DFT results

crystal	space group	functional	volume [Å³ per atom]
Ag3BiTe4	C2/m	GGA-PBEsol	26